Simulation summary

compound	symmetry	functional	Ba 5d contribution to N(EF) in states per eV per Ba atom	Ag 4d contribution to N(EF) in states per eV per Ag atom	In 5s contribution to N(EF) in states per eV per In atom	In 5p contribution to N(EF) in states per eV per In atom
BaAgIn	C2/m	DFT-r2SCAN	0.48	0.031	0.038	0.57